Computed values

Within DFT (r2SCAN), Ni2Sb3 in R-3c is found to have a ρ × λ (worst axis) of 18.0 ×10⁻¹⁶ Ω m².